[HSE06@PBE] orthorhombic tungstia (WO3) (Cmcm), (010) plane strained biaxially by +2.4%, remaining dimensions unchanged: computed Eg = 2.85 eV; vs expt.: unstrained WO3 (phase not stated): band gap 2.6 eV (direct)